{"compound": "Sr2Sn", "space_group": "Pnma", "system": "N replacing Sn", "method": "DD-RSH-CAM", "transition level above valence band (+1/0) [eV]": 0.34, "transition level below conduction band (+1/0) [eV]": 0.21}
{"compound": "CoGeTe3", "space_group": "R-3", "method": "r²SCAN+rVV10", "nearest neighbours (Ge–Ge) [Å]": 2.39, "nearest neighbours (Co–Te) [Å]": 2.59}